Cu2O (space group Pn-3m), Cl on O's site next to Zn on Cu's site, charge 0, atom: Cu with 1 O at 1.93 Å, 1 Zn at 2.36 Å, 2 Cu at 2.47 to 2.58 Å and 1 Cl at 2.51 Å, 1.7 Å from the defect
functional: PBEsol ΔSCF on r2SCAN geometries
remark: such values missed their lab check, which had only other elements
Cu 2p core-level shift relative to the perfect crystal: -0.11 eV